First-principles data

Calculations on Sc2SiGeTe6 (R3) with rVV10 yield a volume of 31.4 Å3/atom.

With HSEsol+SOC, we obtain for In4Al3P4As3 (R3m) a calculated electronic band gap of 1.34 eV.

Calculations on YCuIn5 (P4/mmm) with LDA yield a volume of 21.8 Å3/atom.

Calculations on In5AlP4As2 (P3m1) (+2.4% biaxial strain in the (0001) plane) with PBEsol (remark: without LO-TO splitting) yield a top zone-centre optical mode of 413 cm⁻¹.

With PBEsol, we obtain for Mo2Ru4AgAl (R-3m) (-3.6% uniaxial strain along [0001], other dimensions held) a softest optical mode frequency at q = 0 (negative if unstable) of 118.1 cm⁻¹.

With r²SCAN+D3(BJ), we obtain for TaVWRu (P4mm) (-3% uniaxial strain along [110]) a volume of 14.8 Å3/atom.

Calculations on Ag5Sn (C2) (-3% biaxial strain in the (100) plane, other dimensions held) with LDA yield a calculated electronic band gap of 0.00 eV.

Calculations on ZrAuZnSn (Pmmm) with HSEsol+SOC yield a density of states N(E) averaged over approximately EF ± 0.2 eV of 0.264 states/eV per atom and an average Fermi velocity of 7.819 10⁵ m/s.

Calculations on ordered Si0.5Ge0.1Sn0.4 (I-4m2) (at 2 GPa) with PET-OMat-S (machine-learned potential) (remark: without LO-TO splitting) yield a top zone-centre optical mode of 361 cm⁻¹.

With r²SCAN, we obtain for Au2HPS4 (P1) (+3% biaxial strain in the (001) plane) a cell length a of 6.343 Å, a cell parameter along the b axis of 6.353 Å, a cell parameter along the c axis of 6.298 Å, a calculated density of 4.582 g/cm³, a mean NN distance of 1.945 Å and a minimum distance from H to its nearest neighbors of 1.352 Å.

With PET-MAD-S 1.6 (machine-learned potential), we obtain for Be2HgSSe2 (Cmc21) a bulk modulus B of 70 GPa.

With r²SCAN, we obtain for In8SnPb (C2/m) a cell length a of 28.22 Å, a cell parameter along the b axis of 3.482 Å, a cell parameter along the c axis of 5.612 Å, a calculated density of 7.639 g/cm³, a mean NN distance of 3.249 Å and a cell angle beta (conventional cell) of 101.2 degrees.